r2SCAN+rVV10 predicts that Nb6InBi (space group #200) has a formation energy of -0.06 eV/atom.

r²SCAN gives CdBe2Se3 (space group #43) an average volume per atom of 20.5 Å³ per atom.

r²SCAN predicts that Sc3AsS (space group Pnma) (remark: the magnetic order is undecided) has a net spin moment of 0.09 μB/atom.

r²SCAN gives half-Heusler HfNiPb an average volume per atom of 19.4 Å³ per atom.

r²SCAN predicts that the (101) surface of Mg3Te2Se (space group Cc) has a surface energy per unit area of 0.42 J/m².

r²SCAN gives MnRh5Zn6 (space group Immm) a formation energy of -0.45 eV/atom.

r2SCAN+rVV10 gives a (001) slab of Ag2HgSiSeS3 (space group #8) a surface energy per unit area of 0.44 J/m².

r²SCAN predicts that a neutral Ag vacancy in Ag3In(PO4)2 (space group C2/m) has a M_tot(with vacancy) − M_tot(pristine) of 0.95 μB.

r2SCAN+rVV10 gives Fe2Ga2Se5 (space group #12) a formation energy of -0.49 eV/atom.

r²SCAN gives B_i in Fe2P-type Pd2Ge a binding energy Eb of one inserted B atom of -1.10 eV, a change in cell volume induced by one extra boron atom of 9.8 Å^3 and a net cell magnetic moment change ΔM for one added B atom of 0.00 μB.

r²SCAN gives VRh (space group #65) a bulk modulus B of 225 GPa.

r²SCAN gives a (201) slab of Sc4Te3S2 (space group #12) a work function φ of 3.84 eV.

r2SCAN+D4 predicts that Sc2Ti2O7 (space group Fd-3m) has a mass density of 4.24 g cm⁻³ and an energy above the lowest-energy combination of other phases of 79 meV per atom.

r²SCAN gives NiBe3 (space group #139) a net spin moment of 0.00 μB/atom.

r²SCAN predicts that La3BeAlS7 (space group P63) has an average volume per atom of 22.5 Å³ per atom.

LDA predicts that Mn5Si3-type Zr5Si3 has a mass density of 6.10 g cm⁻³, an energy above the lowest-energy combination of other phases of 31 meV per atom and a N(EF) of 0.38 per eV per atom. As measured, Zr5Si3 (P63/mcm) has a density of 6.04 g/cm³ (X-ray).